Relaxed structures from a DFT study of these cases:
- an O vacancy with added 2 F near the interface of SiO2 on the polar faces of 4H-SiC
- an O vacancy near the interface of SiO2 on the polar faces of 4H-SiC

They can include metastable forms and reference structures, such as a clean host or a free molecule. Learned potentials proposed many of the starting structures, and made any amorphous part.

A periodic cell (C91F2H8O62Si120), relaxed in r2SCAN:
283
Lattice="11.0972 0 0 -0.4268 11.089 0 -0.8096 0.6209 25.9901" pbc="T T T"
C 4.033 4.641 0.507
C 3.148 7.637 0.63
C 7.929 1.049 0.735
C 4.887 1.651 0.672
C 0.945 5.307 0.725
C 6.13 6.868 0.701
C 8.24 9.034 0.701
C 10.825 0.119 0.772
C 1.856 2.39 0.768
C 9.984 3.057 0.781
C 7.005 3.895 0.776
C 9.155 6.071 0.817
C 0.157 8.294 0.803
C 5.279 9.827 0.776
C 2.287 10.564 0.764
Si 2.729 5.862 1.167
Si 6.565 2.182 1.349
Si 3.591 2.912 1.252
Si 5.712 5.135 1.293
Si 4.855 8.094 1.331
Si 1.869 8.823 1.346
Si 7.007 10.329 1.271
Si 1.433 0.668 1.386
Si 0.577 3.586 1.383
Si 8.71 4.321 1.391
Si -0.251 6.59 1.433
Si 7.826 7.327 1.351
Si 9.955 9.503 1.374
Si 4.004 11.048 1.365
Si 9.605 1.371 1.494
C 2.733 5.847 3.123
C 6.575 2.155 3.236
C 3.599 2.905 3.172
C 5.711 5.114 3.193
C 7.859 7.321 3.233
C 4.862 8.077 3.215
C 1.887 8.808 3.233
C 7.016 10.316 3.19
C 4.016 11.038 3.242
C 1.451 0.672 3.263
C 9.583 1.392 3.329
C 0.599 3.613 3.261
C 8.717 4.358 3.263
C -0.238 6.574 3.286
C 9.982 9.523 3.256
Si 5.293 3.39 3.843
Si 2.322 4.131 3.823
Si 4.433 6.344 3.82
Si 1.481 7.074 3.849
Si 6.577 8.574 3.834
Si 6.155 0.432 3.86
Si 3.168 1.181 3.858
Si 0.193 1.899 3.92
Si 8.281 2.634 3.89
Si 10.428 4.846 3.89
Si 7.422 5.596 3.853
Si 9.567 7.806 3.886
Si 3.591 9.309 3.864
Si 0.602 10.028 3.879
Si 8.711 10.753 3.896
C 5.305 3.38 5.743
C 2.334 4.126 5.734
C 7.435 5.595 5.744
C 4.447 6.342 5.725
C 1.487 7.073 5.745
C 6.585 8.565 5.733
C 6.163 0.417 5.752
C 3.177 1.173 5.76
C 0.193 1.898 5.794
C 8.29 2.631 5.77
C 10.436 4.849 5.769
C 9.58 7.807 5.767
C 3.601 9.303 5.758
C 0.615 10.03 5.773
C 8.718 10.755 5.776
Si 1.475 0.668 6.403
Si 9.573 1.395 6.387
Si 6.58 2.137 6.377
Si 3.606 2.893 6.386
Si 0.634 3.628 6.382
Si 8.722 4.36 6.373
Si 5.724 5.109 6.359
Si 2.757 5.843 6.38
Si -0.221 6.577 6.37
Si 7.861 7.327 6.36
Si 4.88 8.066 6.367
Si 1.902 8.798 6.387
Si 10.006 9.531 6.397
Si 7.011 10.277 6.393
Si 4.031 11.026 6.388
C 8.736 4.355 8.25
C 5.73 5.107 8.241
C -0.207 6.579 8.246
C 7.869 7.33 8.234
C 1.482 0.669 8.293
C 9.581 1.39 8.259
C 6.585 2.125 8.26
C 3.615 2.884 8.285
C 0.648 3.626 8.261
C 2.763 5.838 8.278
C 4.892 8.061 8.261
C 1.91 8.796 8.277
C 10.015 9.534 8.281
C 7.019 10.278 8.283
C 4.038 11.021 8.284
Si 6.999 3.855 8.839
Si 9.17 6.111 8.829
Si 7.879 0.916 8.916
Si 4.887 1.652 8.939
Si 1.914 2.399 8.929
Si 10.045 3.104 8.855
Si 4.039 4.605 8.918
Si 1.058 5.343 8.914
Si 6.173 6.825 8.88
Si 3.194 7.562 8.91
Si 0.203 8.298 8.901
Si 8.302 9.044 8.902
Si 5.315 9.784 8.916
Si 2.337 10.522 8.915
Si -0.659 11.264 8.911
C 10.066 3.09 10.717
C 7.002 3.842 10.69
C 9.18 6.114 10.678
C 7.891 0.919 10.825
C 1.92 2.404 10.838
C 4.051 4.602 10.827
C 1.066 5.336 10.825
C 6.187 6.817 10.77
C 3.209 7.561 10.811
C 0.207 8.289 10.791
C 8.308 9.04 10.797
C 5.324 9.781 10.817
C 2.341 10.521 10.803
C -0.655 11.269 10.803
C 4.893 1.65 10.867
Si 8.748 4.35 11.111
Si 1.486 0.669 11.418
Si 5.788 5.085 11.388
Si -0.24 6.556 11.407
Si 7.899 7.292 11.387
Si 4.928 8.046 11.435
Si 1.914 8.792 11.412
Si 10.027 9.536 11.399
Si 7.034 10.276 11.44
Si 9.601 1.421 11.457
Si 6.621 2.159 11.454
Si 3.613 2.895 11.511
Si 0.618 3.616 11.469
Si 2.781 5.84 11.456
Si 4.04 10.999 11.475
C 8.763 4.333 12.835
C 1.496 0.665 13.277
C 5.838 5.068 13.268
C -0.256 6.527 13.313
C 7.926 7.26 13.282
C 4.965 8.032 13.349
C 1.912 8.788 13.284
C 10.039 9.547 13.268
C 7.042 10.276 13.328
C 9.603 1.445 13.436
C 6.641 2.17 13.386
C 0.586 3.616 13.432
C 2.808 5.854 13.361
C 4.048 10.979 13.397
C 3.599 2.909 13.485
Si 7.657 5.431 13.805
Si 8.376 2.873 13.891
Si 10.216 4.787 13.869
Si 4.583 6.291 13.911
Si 1.454 7.071 13.908
Si 9.619 7.805 13.854
Si 6.688 8.518 13.948
Si 0.646 10.025 13.883
Si 8.751 10.77 13.933
Si 6.195 0.425 13.977
Si 3.178 1.129 13.988
Si 0.243 1.858 14.009
Si 5.37 3.402 13.966
Si 3.621 9.198 13.958
Si 2.267 4.198 14.061
C 8.735 4.401 15.161
H 1.315 7.162 15.359
O 4.826 6.153 15.546
O 9.552 7.935 15.485
O 3.543 8.84 15.547
O 0.701 10.158 15.531
O 6.092 0.449 15.598
O 2.955 0.986 15.621
O 5.546 3.614 15.597
O 7.003 8.562 15.583
O 8.755 10.514 15.564
O 0.43 1.613 15.672
O 2.008 4.534 15.672
Si 8.498 9.001 16.127
Si 1.524 0.49 16.238
H 8.711 4.441 16.247
Si 5.218 4.901 16.521
Si 3.408 8.203 17.023
H 10.36 1.757 17.112
Si 2.442 5.184 17.106
O 2.573 6.807 17.129
Si 6.218 0.779 17.165
O 7.43 1.829 17.364
O 3.902 4.558 17.399
O 4.863 1.495 17.723
O 6.294 5.254 17.668
O 4.863 8.051 17.707
O 8.758 8.964 17.69
O 1.145 11.386 17.847
O 2.712 9.365 17.874
O 6.086 10.451 17.91
O 9.995 1.57 17.988
O 1.517 4.672 18.329
Si 8.59 2.19 18.435
O 8.711 3.814 18.584
Si 5.659 9.079 18.672
O 8.973 6.543 18.825
Si 1.684 10.164 18.793
Si 8.479 8.079 19.004
Si 4.503 2.228 19.129
F 0.559 9.092 19.074
O 6.889 8.206 19.247
O 2.946 2.649 19.263
Si 5.853 5.029 19.257
O 5.458 3.474 19.447
Si 8.667 5.119 19.553
Si 1.853 3.77 19.651
H 4.79 5.932 19.686
O 8.149 1.465 19.821
O 4.775 9.513 19.941
O 4.863 1.127 20.245
O 0.481 3.088 20.175
O 7.174 5.259 20.162
O 9.238 8.773 20.228
O 2.426 10.573 20.186
F -0.272 10.96 20.4
O 9.719 4.885 20.748
Si 3.995 10.725 20.651
O 2.399 4.714 20.883
Si 9.887 9.914 21.135
Si -0.546 3.619 21.322
Si 8.49 1.254 21.382
O 8.725 10.888 21.69
O 9.538 2.445 21.75
O 0.996 6.756 21.78
O 7.11 1.257 22.239
Si 1.611 5.3 22.183
O -0.317 9.118 22.218
O 4.484 10.669 22.197
O 0.395 4.242 22.513
Si 0.143 7.686 22.798
Si 5.524 11.567 23.076
O 9.921 6.823 23.22
O 2.505 5.548 23.512
O 5.077 1.481 23.944
O 8.809 4.461 24.094
O 1.113 7.94 24.077
O 4.072 3.707 24.224
O 6.189 10.667 24.225
O 9.718 2.023 24.325
O 5.049 6 24.313
O 3.912 8.203 24.273
O 6.649 8.249 24.286
O 2.366 10.146 24.339
O -0.037 11.235 24.336
O 2.514 1.638 24.409
O 8.712 10.345 24.389
Si 9.558 5.881 24.476
Si 3.647 5.189 24.608
Si 3.976 2.23 24.799
Si 5.291 7.521 24.825
Si 2.42 8.588 24.775
Si 7.29 9.675 24.832
Si 1.456 11.332 24.915
Si 9.604 11.626 24.906
Si 8.761 3.127 25.046
O 7.399 2.158 25.325
O -0.121 5.67 25.284
O 8.512 6.758 25.359
H 0.971 3.022 25.663
H 6.228 4.501 25.672
H -0.669 8.869 25.698
H 4.441 10.466 25.673

A periodic cell (C91F2H8O62Si120), relaxed in r2SCAN:
283
Lattice="11.0972 0 0 -0.4268 11.089 0 -0.8096 0.6209 25.9901" pbc="T T T"
C 4.033 4.641 0.507
C 3.148 7.637 0.63
C 7.929 1.049 0.735
C 4.887 1.651 0.672
C 0.945 5.307 0.725
C 6.13 6.868 0.701
C 8.24 9.034 0.701
C 10.825 0.119 0.772
C 1.856 2.39 0.768
C 9.984 3.057 0.781
C 7.005 3.895 0.776
C 9.155 6.071 0.817
C 0.157 8.294 0.803
C 5.279 9.827 0.776
C 2.287 10.564 0.764
Si 2.729 5.862 1.168
Si 6.565 2.182 1.349
Si 3.591 2.912 1.252
Si 5.712 5.135 1.293
Si 4.855 8.094 1.331
Si 1.869 8.823 1.346
Si 7.007 10.329 1.271
Si 1.433 0.668 1.386
Si 0.577 3.586 1.383
Si 8.71 4.321 1.391
Si -0.251 6.59 1.433
Si 7.826 7.327 1.351
Si 9.955 9.503 1.375
Si 4.004 11.048 1.365
Si 9.605 1.371 1.494
C 2.733 5.847 3.123
C 6.575 2.155 3.236
C 3.599 2.905 3.172
C 5.711 5.114 3.194
C 7.859 7.321 3.233
C 4.862 8.077 3.215
C 1.887 8.808 3.233
C 7.016 10.316 3.19
C 4.016 11.038 3.242
C 1.451 0.672 3.263
C 9.583 1.392 3.329
C 0.599 3.613 3.261
C 8.717 4.358 3.263
C -0.238 6.574 3.286
C 9.982 9.523 3.256
Si 5.293 3.39 3.843
Si 2.322 4.131 3.823
Si 4.433 6.344 3.821
Si 1.481 7.074 3.849
Si 6.577 8.574 3.834
Si 6.154 0.432 3.86
Si 3.168 1.181 3.858
Si 0.193 1.899 3.92
Si 8.281 2.635 3.89
Si 10.428 4.846 3.89
Si 7.422 5.596 3.853
Si 9.567 7.806 3.886
Si 3.591 9.309 3.864
Si 0.602 10.028 3.879
Si 8.711 10.753 3.896
C 5.305 3.38 5.743
C 2.334 4.126 5.734
C 7.435 5.595 5.744
C 4.447 6.342 5.725
C 1.487 7.073 5.745
C 6.585 8.565 5.733
C 6.163 0.417 5.752
C 3.177 1.173 5.76
C 0.193 1.898 5.794
C 8.29 2.631 5.77
C 10.436 4.849 5.769
C 9.58 7.807 5.767
C 3.601 9.303 5.758
C 0.615 10.03 5.773
C 8.718 10.755 5.776
Si 1.475 0.668 6.403
Si 9.573 1.395 6.387
Si 6.58 2.137 6.377
Si 3.606 2.893 6.386
Si 0.634 3.628 6.382
Si 8.722 4.36 6.373
Si 5.724 5.109 6.359
Si 2.757 5.843 6.38
Si -0.221 6.577 6.37
Si 7.861 7.327 6.36
Si 4.88 8.066 6.367
Si 1.902 8.798 6.387
Si 10.006 9.531 6.397
Si 7.011 10.277 6.393
Si 4.031 11.026 6.388
C 8.736 4.355 8.249
C 5.73 5.107 8.241
C -0.207 6.579 8.246
C 7.869 7.33 8.234
C 1.482 0.669 8.293
C 9.581 1.39 8.259
C 6.585 2.125 8.26
C 3.615 2.884 8.285
C 0.648 3.626 8.261
C 2.763 5.838 8.278
C 4.892 8.061 8.261
C 1.91 8.796 8.277
C 10.015 9.534 8.281
C 7.019 10.278 8.283
C 4.038 11.021 8.284
Si 6.999 3.855 8.839
Si 9.17 6.111 8.829
Si 7.879 0.916 8.916
Si 4.887 1.652 8.939
Si 1.914 2.399 8.929
Si 10.045 3.104 8.855
Si 4.039 4.605 8.918
Si 1.058 5.343 8.914
Si 6.173 6.825 8.88
Si 3.194 7.562 8.91
Si 0.203 8.298 8.901
Si 8.302 9.044 8.902
Si 5.315 9.784 8.916
Si 2.337 10.522 8.915
Si -0.659 11.264 8.911
C 10.066 3.09 10.717
C 7.002 3.842 10.69
C 9.18 6.114 10.678
C 7.891 0.919 10.825
C 1.92 2.404 10.838
C 4.051 4.602 10.827
C 1.066 5.336 10.825
C 6.187 6.817 10.77
C 3.209 7.561 10.811
C 0.207 8.289 10.791
C 8.308 9.04 10.797
C 5.324 9.781 10.817
C 2.341 10.521 10.803
C -0.655 11.269 10.803
C 4.893 1.65 10.868
Si 8.748 4.35 11.111
Si 1.486 0.669 11.418
Si 5.788 5.085 11.388
Si -0.24 6.556 11.407
Si 7.899 7.292 11.387
Si 4.928 8.046 11.435
Si 1.914 8.792 11.412
Si 10.027 9.536 11.399
Si 7.034 10.276 11.44
Si 9.601 1.421 11.457
Si 6.621 2.159 11.454
Si 3.613 2.895 11.511
Si 0.618 3.616 11.469
Si 2.78 5.84 11.456
Si 4.04 10.999 11.475
C 8.763 4.333 12.835
C 1.496 0.665 13.277
C 5.838 5.068 13.268
C -0.256 6.527 13.313
C 7.926 7.26 13.282
C 4.965 8.032 13.349
C 1.912 8.788 13.284
C 10.039 9.547 13.268
C 7.042 10.276 13.328
C 9.603 1.445 13.436
C 6.641 2.17 13.386
C 0.586 3.616 13.432
C 2.808 5.854 13.361
C 4.048 10.979 13.397
C 3.599 2.909 13.485
Si 7.657 5.431 13.805
Si 8.375 2.873 13.891
Si 10.216 4.787 13.869
Si 4.583 6.291 13.911
Si 1.454 7.071 13.908
Si 9.619 7.805 13.854
Si 6.688 8.518 13.948
Si 0.646 10.025 13.882
Si 8.751 10.77 13.933
Si 6.195 0.425 13.977
Si 3.178 1.129 13.988
Si 0.243 1.858 14.009
Si 5.37 3.402 13.966
Si 3.621 9.198 13.958
Si 2.267 4.198 14.061
C 8.735 4.401 15.161
H 1.315 7.162 15.359
O 4.826 6.153 15.546
O 9.552 7.935 15.485
O 3.543 8.84 15.547
O 0.701 10.157 15.531
O 6.092 0.449 15.598
O 2.955 0.986 15.622
O 5.546 3.614 15.597
O 7.003 8.562 15.583
O 8.755 10.514 15.564
O 0.43 1.613 15.672
O 2.008 4.534 15.672
Si 8.498 9.001 16.127
Si 1.524 0.49 16.239
H 8.711 4.441 16.247
Si 5.218 4.901 16.52
Si 3.408 8.203 17.023
H 10.36 1.757 17.111
Si 2.442 5.185 17.106
O 2.573 6.807 17.129
Si 6.218 0.779 17.165
O 7.431 1.829 17.364
O 3.902 4.558 17.399
O 4.863 1.495 17.723
O 6.294 5.254 17.668
O 4.863 8.051 17.707
O 8.758 8.964 17.69
O 1.145 11.386 17.847
O 2.712 9.365 17.874
O 6.086 10.451 17.91
O 9.995 1.571 17.987
O 1.517 4.672 18.329
Si 8.59 2.19 18.435
O 8.71 3.814 18.584
Si 5.659 9.079 18.672
O 8.972 6.543 18.825
Si 1.684 10.164 18.793
Si 8.479 8.079 19.004
Si 4.503 2.228 19.129
F 0.559 9.092 19.074
O 6.889 8.206 19.247
O 2.946 2.649 19.263
Si 5.853 5.029 19.257
O 5.458 3.474 19.447
Si 8.667 5.119 19.553
Si 1.853 3.77 19.651
H 4.79 5.932 19.686
O 8.149 1.464 19.821
O 4.775 9.513 19.941
O 4.862 1.127 20.245
O 0.481 3.088 20.175
O 7.174 5.26 20.162
O 9.238 8.773 20.228
O 2.426 10.572 20.186
F -0.272 10.96 20.399
O 9.719 4.885 20.748
Si 3.995 10.725 20.651
O 2.399 4.714 20.884
Si 9.887 9.914 21.134
Si -0.546 3.619 21.322
Si 8.491 1.254 21.382
O 8.725 10.888 21.689
O 9.538 2.444 21.75
O 0.996 6.756 21.78
O 7.11 1.257 22.239
Si 1.612 5.3 22.184
O -0.317 9.118 22.218
O 4.484 10.669 22.197
O 0.395 4.242 22.513
Si 0.143 7.686 22.798
Si 5.524 11.567 23.076
O 9.921 6.823 23.22
O 2.505 5.548 23.512
O 5.077 1.481 23.944
O 8.809 4.461 24.094
O 1.113 7.94 24.077
O 4.073 3.707 24.224
O 6.189 10.667 24.225
O 9.718 2.023 24.325
O 5.049 6 24.313
O 3.912 8.203 24.273
O 6.649 8.249 24.286
O 2.366 10.146 24.339
O -0.037 11.235 24.336
O 2.514 1.638 24.409
O 8.712 10.345 24.389
Si 9.558 5.881 24.476
Si 3.647 5.189 24.608
Si 3.977 2.23 24.799
Si 5.291 7.521 24.825
Si 2.42 8.588 24.775
Si 7.29 9.675 24.832
Si 1.456 11.332 24.915
Si 9.604 11.626 24.906
Si 8.761 3.127 25.046
O 7.399 2.158 25.325
O -0.121 5.67 25.284
O 8.512 6.758 25.359
H 0.971 3.022 25.663
H 6.228 4.502 25.672
H -0.669 8.869 25.698
H 4.441 10.465 25.673

A periodic cell (C91F2H8O62Si120), relaxed in HSE06:
283
Lattice="11.0972 0 0 -0.4268 11.089 0 -0.8096 0.6209 25.9901" pbc="T T T"
C 4.035 4.628 0.525
C 4.911 1.633 0.674
C 0.948 5.291 0.746
C 6.123 6.853 0.743
C 3.146 7.621 0.657
C 8.253 9.03 0.722
C 10.836 0.116 0.801
C 7.943 1.038 0.758
C 1.868 2.377 0.785
C 9.993 3.046 0.815
C 7.012 3.885 0.799
C 9.163 6.063 0.823
C 0.163 8.288 0.826
C 5.288 9.812 0.798
C 2.3 10.555 0.785
Si 2.731 5.846 1.193
Si 3.606 2.895 1.258
Si 5.713 5.12 1.318
Si 7.017 10.32 1.293
Si 1.445 0.659 1.407
Si 6.578 2.171 1.371
Si 0.587 3.572 1.409
Si 8.717 4.316 1.409
Si 7.831 7.319 1.362
Si 4.853 8.083 1.358
Si 1.874 8.815 1.368
Si 9.961 9.497 1.396
Si 4.017 11.038 1.38
Si 9.614 1.361 1.525
Si -0.246 6.581 1.452
C 2.737 5.839 3.14
C 3.607 2.896 3.18
C 5.713 5.105 3.213
C 7.863 7.316 3.244
C 4.863 8.071 3.236
C 7.021 10.309 3.207
C 1.458 0.665 3.281
C 6.581 2.148 3.253
C 0.606 3.604 3.282
C 8.722 4.354 3.278
C -0.233 6.568 3.303
C 1.892 8.803 3.25
C 9.987 9.518 3.275
C 4.023 11.033 3.256
C 9.589 1.385 3.354
Si 2.329 4.122 3.834
Si 4.436 6.338 3.835
Si 6.58 8.568 3.845
Si 6.16 0.425 3.873
Si 3.174 1.176 3.87
Si 0.2 1.892 3.936
Si 8.286 2.631 3.903
Si 5.297 3.383 3.857
Si 10.433 4.841 3.903
Si 7.425 5.592 3.864
Si 1.485 7.069 3.862
Si 9.569 7.801 3.897
Si 3.594 9.305 3.879
Si 0.606 10.023 3.893
Si 8.714 10.746 3.912
C 2.338 4.124 5.74
C 4.447 6.341 5.734
C 6.585 8.564 5.741
C 6.164 0.415 5.761
C 3.179 1.171 5.767
C 0.196 1.895 5.805
C 8.29 2.63 5.779
C 5.307 3.378 5.752
C 10.437 4.847 5.777
C 7.436 5.594 5.752
C 1.488 7.071 5.753
C 9.579 7.805 5.776
C 3.601 9.303 5.768
C 0.616 10.028 5.783
C 8.718 10.752 5.787
Si 1.477 0.667 6.408
Si 9.574 1.393 6.389
Si 6.58 2.135 6.381
Si 3.608 2.891 6.391
Si 0.636 3.627 6.384
Si 8.723 4.36 6.376
Si 5.724 5.109 6.362
Si 2.758 5.842 6.386
Si -0.22 6.577 6.373
Si 7.86 7.326 6.364
Si 4.88 8.065 6.373
Si 1.903 8.796 6.393
Si 10.006 9.529 6.403
Si 7.01 10.275 6.399
Si 4.032 11.025 6.394
C 5.727 5.112 8.242
C -0.21 6.583 8.246
C 7.864 7.334 8.236
C 1.481 0.671 8.293
C 9.578 1.392 8.258
C 6.582 2.127 8.259
C 3.615 2.887 8.285
C 0.647 3.63 8.258
C 8.732 4.359 8.25
C 2.76 5.842 8.279
C 4.888 8.065 8.263
C 1.908 8.798 8.279
C 10.013 9.536 8.283
C 7.016 10.281 8.286
C 4.036 11.022 8.286
Si 10.043 3.107 8.846
Si 6.994 3.859 8.832
Si 9.166 6.117 8.821
Si 7.876 0.919 8.913
Si 4.885 1.654 8.937
Si 1.912 2.403 8.923
Si 4.036 4.61 8.914
Si 1.055 5.348 8.909
Si 6.167 6.832 8.882
Si 3.191 7.567 8.912
Si 0.2 8.302 8.899
Si 8.299 9.047 8.9
Si 5.311 9.785 8.916
Si 2.334 10.524 8.912
Si -0.662 11.268 8.905
C 10.061 3.096 10.703
C 6.991 3.85 10.679
C 9.172 6.123 10.666
C 7.886 0.926 10.818
C 1.915 2.413 10.824
C 4.046 4.613 10.816
C 1.06 5.345 10.814
C 6.176 6.831 10.773
C 3.201 7.57 10.812
C 0.202 8.297 10.785
C 8.303 9.048 10.791
C 5.317 9.786 10.815
C 2.335 10.527 10.797
C -0.661 11.277 10.792
C 4.888 1.654 10.86
Si 8.741 4.357 11.084
Si 1.48 0.678 11.398
Si 9.595 1.429 11.445
Si 6.614 2.167 11.442
Si 5.781 5.095 11.378
Si 2.773 5.846 11.445
Si -0.248 6.563 11.39
Si 7.891 7.301 11.377
Si 4.913 8.06 11.446
Si 1.905 8.801 11.409
Si 10.023 9.545 11.386
Si 7.028 10.283 11.429
Si 3.61 2.906 11.49
Si 0.612 3.625 11.451
Si 4.032 11.001 11.466
C 8.753 4.342 12.806
C 1.489 0.682 13.252
C 5.832 5.084 13.254
C 2.798 5.863 13.348
C -0.27 6.534 13.289
C 7.915 7.27 13.268
C 1.894 8.799 13.28
C 10.032 9.562 13.252
C 7.033 10.284 13.313
C 9.595 1.458 13.416
C 6.634 2.181 13.37
C 3.597 2.927 13.446
C 0.576 3.631 13.401
C 4.94 8.053 13.375
C 4.037 10.984 13.382
Si 10.206 4.796 13.836
Si 7.652 5.439 13.78
Si 9.61 7.817 13.829
Si 3.179 1.152 13.936
Si 8.369 2.885 13.863
Si 5.364 3.418 13.945
Si 4.571 6.3 13.902
Si 1.436 7.075 13.886
Si 6.679 8.529 13.938
Si 0.635 10.049 13.871
Si 8.743 10.781 13.909
Si 6.184 0.434 13.953
Si 0.237 1.878 13.979
Si 2.261 4.2 14.03
Si 3.584 9.215 13.993
C 8.732 4.41 15.121
H 1.281 7.15 15.335
O 4.811 6.163 15.531
O 9.553 7.949 15.456
O 0.701 10.221 15.515
O 8.75 10.524 15.537
O 6.074 0.453 15.569
O 2.979 1.042 15.564
O 0.442 1.664 15.639
O 5.534 3.632 15.573
O 2.013 4.488 15.647
O 7.005 8.57 15.567
O 3.406 8.917 15.603
Si 8.501 9.013 16.095
Si 1.556 0.56 16.185
H 8.714 4.449 16.206
Si 5.208 4.917 16.498
Si 6.231 0.764 17.132
H 10.406 1.745 17.112
Si 2.43 5.138 17.079
O 2.498 6.754 17.07
Si 3.193 8.22 17.055
O 7.468 1.781 17.313
O 3.906 4.565 17.386
O 6.293 5.288 17.628
O 4.9 1.486 17.727
O 4.643 8.146 17.748
O 8.766 8.967 17.656
O 1.708 0.44 17.784
O 6.077 10.424 17.854
O 10.023 1.532 17.971
O 2.261 9.147 17.983
O 1.535 4.605 18.314
Si 8.615 2.166 18.384
O 8.739 3.789 18.475
O 8.973 6.486 18.645
Si 5.618 9.075 18.626
Si 1.619 10.334 18.838
Si 8.437 7.997 18.891
Si 4.58 2.241 19.131
O 6.833 8.11 19.064
Si 5.907 5.055 19.225
O 3.026 2.644 19.296
O 5.519 3.502 19.4
Si 8.724 5.09 19.439
F 0.253 9.874 19.445
Si 1.907 3.743 19.65
H 4.857 5.95 19.7
O 8.15 1.514 19.79
O 4.862 9.555 19.957
O 7.255 5.253 20.098
O 2.54 10.696 20.125
O 0.557 3.027 20.183
O 9.172 8.589 20.169
O 5.001 1.173 20.257
O 9.815 4.873 20.602
Si 4.089 10.782 20.644
O 2.431 4.72 20.864
Si 8.605 1.244 21.308
Si -0.497 3.622 21.271
O 9.087 10.995 21.392
Si 9.263 9.409 21.526
O 9.551 2.495 21.727
O 1.042 6.755 21.787
O 7.275 1.081 22.231
Si 1.649 5.293 22.17
O -0.449 8.994 22.243
O 4.522 10.7 22.2
F 8.014 8.895 22.353
O 0.418 4.249 22.47
Si 0.149 7.616 22.825
Si 5.597 11.555 23.077
O 9.965 6.699 23.229
O 2.524 5.521 23.512
O 5.176 1.547 23.89
O 8.787 4.438 24.145
O 1.107 7.914 24.097
O 4.072 3.695 24.244
O 9.74 2.03 24.35
O 3.898 8.166 24.307
O 6.17 10.647 24.266
O 2.589 1.583 24.404
O 5.054 5.983 24.352
O 6.632 8.232 24.385
O 2.357 10.109 24.361
O 8.703 10.388 24.407
O -0.022 11.246 24.372
Si 9.569 5.834 24.517
Si 3.651 5.173 24.626
Si 4.038 2.206 24.787
Si 2.411 8.559 24.803
Si 5.276 7.502 24.875
Si 7.295 9.668 24.852
Si 1.477 11.316 24.935
Si 9.621 11.637 24.937
Si 8.77 3.105 25.087
O -0.116 5.634 25.329
O 7.426 2.127 25.372
O 8.55 6.753 25.383
H 0.978 3.005 25.681
H 6.232 4.496 25.695
H -0.662 8.867 25.722
H 4.452 10.443 25.696
